We ran r²SCAN on Na3BrCl2 (P-3m1) and found that its G is 16 GPa and its modulus of elasticity in tension is 39 GPa.
When trigonal SnV2O6 (P-31m, #162) is calculated with r²SCAN, the ρ_calc is 5.62 g/cm³, the decomposition energy (negative if stable) is 52 meV/atom, the atomisation energy per atom is 5.62 eV atom⁻¹ and the DOS at EF is 0.05 per eV per atom.
When elpasolite Rb2KScF6 is calculated with r²SCAN, the ρ_calc is 3.34 g/cm³, the decomposition energy (negative if stable) is 10 meV/atom and the atomisation energy per atom is 4.72 eV atom⁻¹.
We ran r²SCAN on LaRhTe (F-43m) and found that its computed band-gap energy is 0.9 eV.
When trigonal LaNiIrO6 (P312, #149) is calculated with r²SCAN, the largest atomic magnetic moment is 0.81 μ_B, the saturation magnetization is 0.00 T and the ferromagnetic stabilization energy relative to the lowest competing magnetic order is -13 meV per magnetic atom.
We ran r²SCAN on the (101) surface of Cu2Al2Te3S (C2) and found that its surface energy is 0.4 J/m^2.
When boron subarsenide (B6As) is calculated with r²SCAN, the volume per atom is 9 Å3/atom.
When orthorhombic RaBiO2Cl (Cmcm, #63) is calculated with r²SCAN+rVV10, the formation energy is -2.2 eV atom⁻¹.